amorphous InGaZnO$_4$ (a-InGaZnO$_4$), O atom (bonded to 1 In, 2 Ga and 1 Zn at 1.96 to 2.29 Å), defect-free quenched configuration #4 by r2SCAN with semicore states (remark: such values missed their lab check; a learned potential made the glass; the sign means little, as η is near 1) => ¹⁷O quadrupole coupling constant (C_Q) -2.05 MHz